{"formula": "reconstructed amorphous SiO2 with OH, plus 1.4 HCl per nm²", "case": "recoil ejection of H2O from the surface, H2O kicked as a whole along the outward surface normal, no covalent bonds to the surface, O 2.30 Å below the highest atom, 1.45 nm² cell, 0 K", "xc": "r2SCAN molecular dynamics", "remark": "not checked against measurements; a learned potential made the glass", "outward kinetic energy left to the H2O once it has escaped (estimated after a recoil of 1.128 eV) [eV]": 0.09, "outward kinetic energy left to the H2O once it has escaped (estimated after a recoil of 1.682 eV) [eV]": 0.64}